Simulation summary

Task: estimate the PBEsol at r2SCAN's lattice result for a defect pair of Ca incorporated on the Ga sublattice and F incorporated on the N sublattice in gallium(III) nitride (q = +1, point group Cs).
Answer: average distance between the defect F atom and 2 neighboring Ga atoms 2.132 Å

Task: estimate the RPBE on r2SCAN+rVV10 geometries result for a ferroelectric o-phase (Pca21) Hf0.5Zr0.5O2 (001) layer between two grounded Mo (110) contacts (8 cation planes thick, ordered alloy, bcc Mo strained to fit the film, abrupt single-domain model, polarization counted from cubic fluorite, with Zn in place of all the outermost cations and 1 O removed for each outermost cation at its top interface, at the top electrode) (remark: the same calculation in r2SCAN+rVV10 missed its lab check; includes any change in the interface's bonding).
Answer: electron barrier with polarization pointing away from the electrode minus that with it pointing toward the electrode 0.65 eV

Q: What does HISS give for a defect pair of Li incorporated on the Zn sublattice and interstitial F in indium gallium zinc oxide (No. 10) (ordered cations, spin moment of 2 μB in the 0 charge state and 1 μB in the -1 charge state) (remark: the same atoms are lower as another defect; such values missed their lab check)?
A: The energy released on relaxing charge state 0 from the equilibrium geometry of charge state -1 to its own is 1.32 eV, the HR factor, q = 0, starting at the q = -1 geometry is 44, the effective phonon energy at charge 0, 0/-1 configuration coordinate is 27 meV, the energy released on relaxing charge state -1 from the equilibrium geometry of charge state 0 to its own is 1.80 eV, the HR factor, q = -1, starting at the q = 0 geometry is 53 and the effective phonon energy at charge -1, 0/-1 configuration coordinate is 31 meV.

Q: What does GGA-PBEsol give for the band of the O-H stretch of OH bonded to Ru and Si (one mode per cell) at the reacting site before the step O-Ru(C5H5)* + HCOOH → O-Ru(O2CH)* + CpH (earlier: RuCp2 binds at O-H and loses Cp as CpH) on hydroxylated α-cristobalite SiO2(101) (single silanols, 4.9 OH/nm²) (cell covering 1.6 square nanometres)?
A: The average length of the stretching bonds is 0.973 Å.

Q: What does HSE06 (partly with r2SCAN force constants) + T-matrix give for interstitial Zn in elemental silicon (defect charge +1, spin magnetic moment 1 μ_B) (remark: not checked against measurements; leaves out scattering by the defect's spin or reorientation)?
A: The lowest frequency of resonant phonon scattering, identified from phase shifts, sharp or broad is 2.7 THz.

Q: What does ωB97M-V//ωB97X-D3(BJ) give for WH(CH3)5 + BH3 → WH2(CH3)4 + BH2CH3 (gas-phase ligand exchange) (remark: not checked against measurements)?
A: The H(products) − H(reactants) at 298 K is -64.3 kJ mol⁻¹, the molar Gibbs energy change on reaction at 100 °C and a pressure of 1 bar is -76.9 kJ mol⁻¹, the molar Gibbs energy change on reaction at 200 °C and a pressure of 1 bar is -80.0 kJ mol⁻¹, the molar Gibbs energy change on reaction at 300 °C and a pressure of 1 bar is -83.0 kJ mol⁻¹ and the molar Gibbs energy change on reaction at 400 °C and a pressure of 1 bar is -85.9 kJ mol⁻¹.

Q: What does r²SCAN give for an O atom (bonded to 3 Ga; 3.19 Å from the defect) at interstitial H (charge +1; as a hydroxyl; nearest metals Ga at 2.4 Å, Ga at 2.5 Å, Ga at 2.7 Å, Ga at 3.0 Å and Ga at 3.5 Å) in amorphous Ga2O3 (remark: not checked against measurements; a learned potential made the glass; includes a lasting rearrangement of the glass; without the cell's charged background, about 0.2 eV higher per unit of positive charge; with the core hole its sign may differ)?
A: The O 1s BE shift (initial state only) vs. mean O BE of the defect-free film is -0.04 eV and the O 1s BE shift (initial state only, same atom, defective minus pristine) is -0.40 eV.

Q: What does rev-vdW-DF2 give for an ordered monolayer of the amine C4H11N (R-NH2 → RNH2*, R = butyl) on clean nickel (111) surface (molecular coverage 3.85 nm⁻², 1 per periodic cell) (remark: this kind of calculation missed its lab check; such changes were mostly too negative)?
A: The WF shift vs. uncoated substrate is -2.79 eV.

Q: What does r²SCAN give for an O atom (bonded to 3 Ga at 1.84 to 1.97 Å) in amorphous ternary oxide containing gallium and zinc in a mole ratio of 5 to 1 (defect-free, melt-quenched sample 6) (remark: such values missed their lab check; a learned potential made the glass)?
A: The C_Q(¹⁷O) is 6.35 MHz and the quadrupolar asymmetry parameter η_Q is 0.17.

Task: estimate the LC-ωPBE-D3(BJ)/SMD//B3LYP-D4 result for aqueous-phase Zn–O bond scission by H3PO4 in the Zn(OH)(H2O)2–OGa(OH)2(H2O) cluster model of In-, Ga-, Zn- or Sn-based oxides (IGZO, ITO, etc.) (with 3 extra explicit water molecules and 1 M etchant, route where the new group first attaches to the metal) (remark: this method missed its lab check; includes the metal's uptake of water; the metal may hold too few waters; forms with a further bridge, which can be much lower, were left out).
Answer: free energy of the pre-reaction complex with respect to the isolated reactants at 25 °C -49.4 kJ mol⁻¹, G(TS1) − G(separated reactants) for Zn–O formation at 25 °C -38.3 kJ mol⁻¹, G(intermediate) − G(separated reactants) at 25 °C (bond intact, new non-aqua ligand on the metal) -69.8 kJ mol⁻¹ and G(product complex) − G(separated reactants) at 25 °C -59.3 kJ mol⁻¹

Task: estimate the r2SCAN on r2SCAN+rVV10 geometries result for reacted Si2Cl6 (split into Cl5Si2 (on As) and Cl (on Ga)) on clean In0.5Ga0.5As(110) surface (coverage 0.69 × 10¹⁴ cm⁻²) (remark: the alloy is an ordered stand-in; other products may be lower).
Answer: ΔE_vac relative to the adsorbate-free surface 0.13 eV

Q: What does HSE06-D3//r2SCAN+rVV10 give for ZrCl4 adsorbed on the clean anatase TiO2(001) surface (molecular adsorbate, areal density 0.78 nm⁻²) (remark: not checked against measurements; the real surface's reconstruction is left out; the surface is metastable, as it has a lower form; a bond of the surface opens)?
A: The adsorption energy E_ads (negative = exothermic) is -4.48 eV.

Q: What does LDA give for t-HfO2:Sc (P42/nmc) with 6.25% Sc on the cation sublattice and 1.56% charge-compensating V_O on the O sublattice (coherent with the (001) plane of the polar phase at -2% biaxial strain, in its own most stable orientation, one SQS supercell (Hf30Sc2O63)) (remark: the same calculation in r2SCAN+rVV10 missed its lab check)?
A: The energy relative to the polar o-phase (Pca2_1) film is 34.2 meV per formula unit.

Task: estimate the HSE result for interstitial N in monoclinic ZrO2 (P21/c) (net spin 0 μB at charge +3 and 1 μB at charge +2) (remark: such values missed their lab check).
Answer: energy released on relaxing charge state +3 from the equilibrium geometry of charge state +2 to its own 1.27 eV, HR factor, q = +3, starting at the q = +2 geometry 25, effective phonon energy at charge +3, +3/+2 configuration coordinate 47 meV, energy released on relaxing charge state +2 from the equilibrium geometry of charge state +3 to its own 1.37 eV, HR factor, q = +2, starting at the q = +3 geometry 27 and effective phonon energy at charge +2, +3/+2 configuration coordinate 45 meV

Task: estimate the r2SCAN+rVV10 result for the reaction Na-O + H2 → Na-H + H-O of one molecule with one Na-O bond in a-Na2Si2O5 (at one 2.41 Å bond picked for a low transition state, with the attacked Na bonded to 4 O, and the leaving O to 1 Si and 4 Na at angles of 76°, 89°, 112° and 137° to the bond, at the transition state) (remark: a learned potential made the glass; other bonds change too).
Answer: Bader charge on the attacked Na atom 0.86 e, partial charge (Bader) on the leaving O -1.48 e, QTAIM charge of the molecule's attacking H atom -0.74 e and q_Bader(transferred H) 0.63 e

Q: What does r2SCAN+rVV10 give for perovskite-phase BaTiO3 with Ca occupying 1 of the Ba sites and Zr occupying 1 of the Ti sites in 8 formula units (SG R3m, 1 SQS cell, unstressed) (remark: not checked against measurements)?
A: The average Ba–ligand bond length is 2.843 Å, the shortest Ba bond length is 2.751 Å, the effective coordination number of Ba is 11.9, the maximum deviation of barium from its ideal crystallographic position is 0.11 Å, the average Ca–ligand bond length is 2.659 Å and the shortest Ca bond length is 2.465 Å.

Q: What does r2SCAN+rVV10 give for the reaction Si-Si + HBr → Si-Br + H-Si of one molecule with one Si-Si bond in hydrogenated amorphous SiC with 42 atomic percent hydrogen (simulated as Si40C44H60) (one representative reaction site, Si(a)–Si(b) = 2.39 Å, attacked Si(a) bonded to 1 H, 2 C, 1 Si, leaving Si(b) bonded to 2 C, 2 Si, ∠Si(a)–Si(b)–X = 95°, 115°, 130°) (remark: the glass is a bond-switching model)?
A: The theoretical gamma-point energy gap of the simulation cell before exposure to the molecule is 2.84 eV, the theoretical zone-center band gap of the supercell with the intact molecule next to the reaction site is 2.86 eV and the theoretical Γ–Γ gap of the periodic cell in the product configuration is 3.03 eV.

Task: estimate the transition-state theory on RPBE with r2SCAN+rVV10's prefactor result for a single Ni adatom on 3% biaxially tensile-strained Au(111) (remark: not checked against measurements; functionals disagree on its spin).
Answer: hopping rate per path in the easiest direction at 25 °C 5.4e+10 s⁻¹ and hopping rate per path in the easiest direction at 100 °C 1.3e+11 s⁻¹

Task: estimate the HSE06 on r2SCAN geometries result for a Zn atom (bonded to 4 O; to 5 O without the defect; 2.92 Å from the defect) at an O vacancy (charge +2; the missing O was bonded to 2 In and 1 Ga; nearest metals Ga at 2.1 Å, In at 2.4 Å, In at 2.4 Å, Zn at 2.9 Å and In at 3.5 Å) in amorphous oxide with a metal composition of In:Ga:Zn = 10:1:1 (remark: such values missed their lab check; a learned potential made the glass).
Answer: nuclear quadrupole coupling constant C_Q of ⁶⁷Zn 17.5 MHz

Q: What does harmonic transition-state theory on RPBE//rev-vdW-DF2 give for the reaction Co(CO)4* → Co(CO)3* + CO* on Si-terminated CoSi2(111) precovered with 5.4 CH3 per nm² (1.12 nm² cell) (remark: the surface itself rearranges; only an estimate, as no saddle converged; may be too fast, as any rise to the separated fragments isn't counted)?
A: The log10 k_f(200 °C) in s⁻¹ is 9.1, the log10 k_f(300 °C) in s⁻¹ is 9.8 and the log10 k_f(400 °C) in s⁻¹ is 10.3.

Q: What does DD-PBE0 on HSE06 geometries give for Al on Si's site next to F on O's site in HfSiO4 (I41/amd) (charge -1, spin 1/2, about Cs symmetry, nucleus: Si with 4 O at 1.60 to 1.63 Å, 3.64 Å from the atom with the most spin, mean of 2 alike) (remark: this charge is never the stable one)?
A: The site spin magnetisation (Voronoi-cell integration) is 0.008 electrons.

Task: estimate the ωB97M-V//ωB97X-D3(BJ) result for the gas-phase insertion SiH2I2 + SiHCl → SiH2ClSiHI2.
Answer: Eckart tunneling correction factor for the highest transition state at 100 °C 1, Eckart tunneling correction factor for the highest transition state at 200 °C 1, Eckart tunneling correction factor for the highest transition state at 300 °C 1 and Eckart tunneling correction factor for the highest transition state at 400 °C 1

Task: estimate the r2SCAN molecular dynamics result for the recoil ejection of MoO2 from the surface of monolayer MoS2 with O substituting for S at 2.9 per nm² (outward-normal kick to the whole MoO2 group incl. shared ligands, 4 Mo-S and 4 O-Mo bonds to the surface, Mo 1.66 Å below the highest atom, 1.40 nm² cell, 0 K, one trajectory, 19.18 eV recoil).
Answer: MoO2 center-of-mass kinetic energy along the surface normal at 122.3 fs 2.06 eV, MoO2 center-of-mass kinetic energy along the surface normal at 154.09 fs 1.36 eV, MoO2 center-of-mass kinetic energy along the surface normal at 190.76 fs 0.90 eV, MoO2 center-of-mass kinetic energy along the surface normal at 241.93 fs 0.54 eV, MoO2 center-of-mass kinetic energy along the surface normal at 298.08 fs 0.55 eV and MoO2 center-of-mass kinetic energy along the surface normal at 354.88 fs 0.42 eV

Q: What does PBEsol ΔSCF on r2SCAN+rVV10 geometries give for an N atom (bonded to 2 C and Hf, and to W of the surface; one of 3 alike) of intact adsorbed Hf(NEtMe)4 on bare W(110) surface (coverage 0.67 × 10¹⁴ cm⁻²) (remark: its lab check passed, but had no case like this)?
A: The N 1s core-level binding energy (CLBE, Fermi-level reference, aligned to one measured peak) is 398.80 eV.